Calculated properties

Compound & Space group & Functional & Remark & Calculated energy band gap [eV] \\
\hline
Au8SF6 & No. 148 & PBEsol+D3(BJ) & doubtful: the gap is so narrow that the bands may be crossed or inverted & 0.03 \\
W3Ta5N6 & No. 12 & AM05 & - & 0.00 \\